Simulation summary

Formula  Case  Functional  Remark  Result
thermal ALD of RuAl on Al-terminated RuAl(100) from RuH2(PF3)4, then Al(C2H5)3  doses: 10 Pa for 2 s then 100 Pa for 10 s, with 5 s purges  a mean-field microkinetic model on r2SCAN+rVV10//rev-vdW-DF2 (worse than guessing on published processes)  this model missed its lab check; growth from the precursor alone may be false; no growth of RuAl, with solid AlP favoured; that may be false, as this functional puts deposition too far uphill; the co-reactant alone keeps depositing its own metal  net Al growth per cycle at 300 °C 0.88 atoms/nm²; net Ru growth per cycle at 300 °C 0.00 atoms/nm²
thermal ALD of NiAl on Al/Ni-terminated NiAl(110) from Ni(iPr-dad)2, then Al(CH3)3  doses: 10 Pa for 2 s then 100 Pa for 10 s, with 5 s purges, iPr-dad: 1,4-diisopropyl-1,4-diazabutadiene  a mean-field microkinetic model on optB88-vdW//rev-vdW-DF2 (worse than guessing on published processes)  this model missed its lab check; the model has no sink for the precursor's carbon, so any that stays limits growth; no growth of NiAl, with solid AlN favoured; that may be false, as this functional puts deposition too far uphill; the co-reactant alone keeps depositing its own metal; not yet steady  net Al growth per cycle at 300 °C 0.29 atoms/nm²; net Ni growth per cycle at 300 °C 0.00 atoms/nm²; net Al growth per cycle at 400 °C 0.59 atoms/nm²; net Ni growth per cycle at 400 °C 0.00 atoms/nm²
Al3Ti deposition by thermal ALD with successive exposures of aluminum-terminated Al3Ti(110) to Ti(CH3)Cl3, Al(N(CH3)2)3 and H2  doses: 10 Pa for 2 s then 100 Pa for 10 s then 100 Pa for 10 s, with 5 s purges  a mean-field microkinetic model on r2SCAN+rVV10//rev-vdW-DF2 (worse than guessing on published processes)  this model missed its lab check; the model has no sink for the precursor's carbon, so any that stays limits growth; saturation is unsure, as dense layers rebuild the surface; self-limited growth, off the film's composition, with solid TiN favoured; not yet steady  net Al growth per cycle at 200 °C 0.00 atoms/nm²; net Ti growth per cycle at 200 °C 0.34 atoms/nm²
thermal ALD of Al3Sc on Al/Sc-terminated Al3Sc(111) from Sc(MeCp)3, then Al(CH3)3, then H2  doses: 10 Pa for 2 s then 100 Pa for 10 s then 100 Pa for 10 s, with 5 s purges  a mean-field microkinetic model on optB88-vdW//rev-vdW-DF2 (worse than guessing on published processes)  this model missed its lab check; growth from the precursor alone may be false; the precursor already loosens a ligand as it lands; the model has no sink for the precursor's carbon, so any that stays limits growth; the cycles deposit an excess of the co-reactant's metal, with solid C favoured; the co-reactant alone keeps depositing its own metal; the precursor alone deposits more if its residues can form a compound  net Al growth per cycle at 400 °C 3.3 atoms/nm²; net Sc growth per cycle at 400 °C 0.00 atoms/nm²
thermal ALD of CuAl2 on Al-terminated θ-CuAl2(001) from [Cu(Me-amd)]2, then Al(N(CH3)2)3, then H2  doses: 10 Pa for 2 s then 100 Pa for 10 s then 100 Pa for 10 s, with 5 s purges, Me-amd: N,N'-dimethylacetamidinate  a mean-field microkinetic model on RPBE//rev-vdW-DF2 (worse than guessing on published processes)  this model missed its lab check; growth from the precursor alone may be false; the precursor already loosens a ligand as it lands; the model has no sink for the precursor's carbon, so any that stays limits growth; saturation is unsure, as dense layers rebuild the surface; self-limited growth, off the film's composition, with solid AlN favoured  net Al growth per cycle at 300 °C 0.00 atoms/nm²; net Cu growth per cycle at 300 °C 13 atoms/nm²
thermal ALD of IrAl on Al/Ir-terminated IrAl(110) from Ir(acac)3, then AlH3(N(CH3)3)  doses: 10 Pa for 2 s then 100 Pa for 10 s, with 5 s purges, acac: acetylacetonate  a mean-field microkinetic model on rev-vdW-DF2 (worse than guessing on published processes)  this model missed its lab check; the model has no sink for the precursor's carbon, so any that stays limits growth; the cycles deposit an excess of the co-reactant's metal, with solid C favoured; the co-reactant alone keeps depositing its own metal  net Al growth per cycle at 300 °C 160000 atoms/nm²; net Ir growth per cycle at 300 °C 0.00 atoms/nm²; net Al growth per cycle at 400 °C 4.5e+06 atoms/nm²; net Ir growth per cycle at 400 °C 0.00 atoms/nm²
thermal ALD of TiAl on Al-terminated γ-TiAl(110) from TiBr4, then AlH3(N(CH3)3)  doses: 10 Pa for 2 s then 100 Pa for 10 s, with 5 s purges  a mean-field microkinetic model on RPBE//rev-vdW-DF2 (worse than guessing on published processes)  this model missed its lab check; some by-products' volatility is assumed; etching; that may be false, as this functional puts deposition too far uphill; the amount may depend on the film's assumed reach; the co-reactant alone keeps depositing its own metal; etching may be this functional's error  net Al growth per cycle at 300 °C -0.90 atoms/nm²; net Ti growth per cycle at 300 °C -0.90 atoms/nm²
Al3Ta deposition by thermal ALD with successive exposures of aluminum-terminated Al3Ta(110) to TaCl5, Al(N(CH3)2)3 and H2  doses: 10 Pa for 2 s then 100 Pa for 10 s then 100 Pa for 10 s, with 5 s purges  a mean-field microkinetic model on optB88-vdW//rev-vdW-DF2 (worse than guessing on published processes)  this model missed its lab check; saturation is unsure, as dense layers rebuild the surface; self-limited growth, with solid C favoured; the amount may depend on the film's assumed reach  net Al growth per cycle at 400 °C 25 atoms/nm²; net Ta growth per cycle at 400 °C 8.3 atoms/nm²